{"formula": "C3Hf4N", "sg": "R-3m, No. 166", "case": "dilute-limit In incorporation", "xc": "r2SCAN", "heat of solution of In on Hf's site [eV]": 2.85, "heat of solution of In on Hf's site at saturation [eV]": 2.85, "change of volume by one atom of In on Hf's site [Å³]": 2.8}